Computed values

Task: estimate the r²SCAN+rVV10 result for the reaction Ru(C5H5)* + H2 → RuH* + CpH on amorphous Al2O3 (7.2 OH/nm²) after O-H* + RuCp2 → O-Ru(C5H5)* + CpH (1.11 nm² surface unit cell) (remark: not checked against measurements; a lower path may exist; one patch of a glass that a learned potential made; the slab has a lower form).
Answer: transition-state energy (relative to the separated reactants) 1.09 eV

Task: estimate the transition-state theory on r²SCAN+rVV10 result for MoF6 adsorbed on a full inhibitor layer of bis(dimethylamino)dimethylsilane (bound by SiMe2(NMe2)2 → SiC6H17N2* + ½ H2; 2.0 per nm²) on bare molybdenum(110) (lateral cell area 1.54 nm², under 10 Pa of gas) (remark: not checked against measurements; the adsorbed precursor is ionized, so this holds only at about one per cell; with estimated vibrations).
Answer: log10 of the equilibrium fractional coverage by the intact molecule, ignoring reactions (400 °C) 0.0

Task: estimate the transition-state theory on HSE06-D3(BJ)//r²SCAN+rVV10 result for the reaction Si-H* + Ru(PhEt)(Et-chd) → Si-Ru(PhEt)(Et-chd·H)* (Ru(PhEt)(Et-chd) = (1-ethyl-1,4-cyclohexadiene)(ethylbenzene)ruthenium) on (101)-oriented α-cristobalite SiO2 with surface Si–H species at an areal density of 4.9 nm⁻² (lateral cell area 1.63 nm², under 10 Pa of gas) (remark: r2SCAN+rVV10 missed its lab check on sticking probabilities; a lower path may exist; with estimated vibrations).
Answer: log10 of the rate constant of the reaction from the adsorbed state in s⁻¹ (250 °C) -3.1

Task: estimate the transition-state theory on rev-vdW-DF2//r²SCAN+rVV10 result for the reaction O-H* + Ru(EtCp)2 → O-Ru(EtCp)* + EtCpH (Ru(EtCp)2 = bis(ethylcyclopentadienyl)ruthenium) at a full inhibitor layer of (dimethylamino)trimethylsilane (bound by SiMe3(NMe2) + H* → SiC3H9* + C2H7N; 2.5 per nm²) on amorphous Si2N2O (1.7 NH2/nm², 3.4 OH/nm², 3.4 NH/nm²) (lateral cell area 1.18 nm², under 10 Pa of gas) (remark: not checked against measurements; from a constrained structure, not a true saddle; its edge-sharing tetrahedra may be unusually reactive; one patch of a glass that a learned potential made; the final products' energy is unknown; the slab has a lower form; with estimated vibrations).
Answer: log10 of the net rate per site in s⁻¹, ignoring competing reactions (150 °C) -54.5, log10 of the net rate per site in s⁻¹, ignoring competing reactions (250 °C) -44.4 and log10 of the net rate per site in s⁻¹, ignoring competing reactions (350 °C) -37.5